DFT results

- CaCu3Ge4O12 [Im-3, cubic]: PBE net moment 0.15 μB/atom
- MnHPO4·H2O [Ama2, orthorhombic]: PBEsol energy of formation -1.58 eV/atom
- RbGeH3 [Pnma, orthorhombic]: evGW0 calculated band gap 4.88 eV
- UO2(OH)2·H2O [Ama2]: r2SCAN+rVV10 energy of formation -1.90 eV/atom; vs experimental value: UO3(H2O)2 (phase not stated): formation enthalpy = -446.2 kcal/mol (298 K)